Computed values

Compound	Symmetry	System	Theory	Highest long-lived on-site d-electron moment in the paramagnetic (PM) phase [Bohr magnetons]	Largest instantaneous d-electron local moment [Bohr magnetons]
Fe3 Pd5	P4/mmm, No. 123	uniaxially strained by -1.6% along [100]	PBEsol+DMFT	2.829	2.977